DFT results

With optB86b-vdW on r2SCAN geometries, we obtain for Ge on Zr's site in ZrN (space group Fm-3m) (remark: not checked against measurements) a defect formation energy of dissolved Ge, chemical potentials fixed by bulk Ge and bulk Zr of 5.28 eV. With HSE06-D3(BJ)//r2SCAN+rVV10, we obtain for the etch step (*O)2Si(OH)2 + H2O(g) + H2O(g) → (*O)Si(OH)3 + *OH + H2O(g) (H2O breaking the Si-O back bond, with a second H2O as the proton's relay; once the site has reacted with 1 H2O) on amorphous Si2N2O with 1.7 × 10¹⁴ NH2/cm², 3.4 × 10¹⁴ OH/cm² and 3.4 × 10¹⁴ NH/cm² (scission of the 1.65 Å bond at the Si with starting Si-O bonds of 1.61, 1.62, 1.64 and 1.65 Å, in-plane cell area 1.18 nm²) (remark: not checked against measurements; its edge-sharing tetrahedra may be unusually reactive; one patch of a glass that a learned potential made; one site of one small amorphous model; the reference surface relaxed to a lower form; the surface is metastable, as it has a lower form) a reaction energy from separated reactants to separated products of -0.74 eV and an energy change on forming the adsorbed products from the separated reactants of -1.15 eV. Calculations on the product complex of the gas-phase protolysis TaCp(CO)4 + N2H4 → Ta(NH2NH)(CO)4 + CpH (singlet spin state) with ωB97X-D3(BJ) yield a H–C distance (bond formed in the reaction) of 1.10 Å and a Mayer bond order of the H–C bond formed in the reaction of 0.91. Calculations on the reaction Hf(CF3COO)3* + Cl* → Hf vacancy + HfCl(CF3COO)3(g) at a top Hf atom (originally bonded to 4 O and 3 Cl) on HfO2(-111) (monoclinic, chlorinated surface, 9.2 Cl/nm²) (in-plane supercell area: 1.31 nm2) with r2SCAN+rVV10 (remark: not checked against measurements; includes the strain of a crowded layer; may include a rearrangement of the surface) yield an etch product desorption energy of 3.31 eV. Calculations on an N atom (bonded to 2 C and Ti; one of 2 alike) of intact adsorbed Ti(NMe2)4 on bare C54-phase TiSi2(001) (coverage 0.64 × 10¹⁴ cm⁻²) with RPBE ΔSCF on r2SCAN+rVV10 geometries (remark: its lab check passed, but had no case like this; the thin slab distorts; the surface is metastable, as it has a lower form; partly dissociated, with a bond stretched by over 18%) yield an EB(N 1s) (EF = 0, calibrated to one experimental line) of 397.86 eV. Calculations on Ir in place of one W atom 3.1 Å below the W(100) surface with BEEF-vdW on rescaled rev-vdW-DF2 geometries (remark: the same calculation in rev-vdW-DF2 missed its lab check on pure metals) yield a substitutional formation energy E_form (Ir supplied by solid iridium, W removed to solid tungsten) of 0.95 eV and a seg. energy (ref. like site at depth 4.6 Å, negative favors this site) of 0.43 eV. With r2SCAN+rVV10, we obtain for the reaction Si-H* + La(iPrCp)3 → Si-La(iPrCp)2* + iPrCpH (ligand exchange on a hydrogen-ended surface) on H/Si(100)-(2×1) with one H at each end of every dimer (computational cell spanning 1.18 nm^2) (remark: not checked against measurements) an overall energy barrier including desorption (largest rise from any state to a subsequent one) of 1.72 eV. With rev-vdW-DF2, we obtain for HI on Al/Cu-terminated θ-CuAl2(101) (remark: some starts fell apart, so it may be short-lived) an adsorbate I–H bond length of 1.65 Å. With r2SCAN, we obtain for Si_Ga-Si_Ga in zinc-blende gallium phosphide (charge +1, C2v symmetry, atom: the other of the defect's two Si, with 4 P as neighbours) (remark: a nearby empty level may soften the modes too much) an Einstein frequency along the stiffest axis (all other atoms fixed) of 358 1/cm, a ν̃_E (intermediate-stiffness axis, all other atoms fixed) of 350 1/cm and a lowest principal Einstein frequency of the atom with the rest of the lattice held fixed of 302 1/cm. Calculations on the gas-phase protolysis Al(C2H5)F2 + HF → AlF3 + C2H6 with transition-state theory with Eckart tunneling on PBE0-D3(BJ)//ωB97X-D3(BJ) (remark: the same calculation in ωB97M-V missed its lab check on rates; overstated, as the saddle lies below the reactants) yield a log10(k∞/cm³ molecule⁻¹ s⁻¹) at 100 °C of -10.0, a log10(k∞/cm³ molecule⁻¹ s⁻¹) at 200 °C of -10.6, a log10(k∞/cm³ molecule⁻¹ s⁻¹) at 300 °C of -11.0 and a log10(k∞/cm³ molecule⁻¹ s⁻¹) at 400 °C of -11.3. With DD-RSH-CAM, we obtain for a Ce_Be center in wurtzite beryllium oxide (remark: less sure for a partly filled d or f shell; the host's gap may be too wide; not checked against measurements) a (+/2+) thermodynamic transition level above the valence band edge of 4.22 eV, a (+/2+) thermodynamic transition level below the conduction band edge of 7.45 eV, a (0/+) thermodynamic transition level above the valence band edge of 9.00 eV, a (0/+) thermodynamic transition level below the conduction band edge of 2.66 eV, a (3-/2-) thermodynamic transition level above the valence band edge of 10.35 eV and a (3-/2-) thermodynamic transition level below the conduction band edge of 1.31 eV. With HSE06, we obtain for the Pt_Si–H complex near the Si(001)/SiO2 interface (3.6 Å from interface 1 on the Si side) (remark: one site in one model) a total spin moment in charge state -1 of 0.00 μB.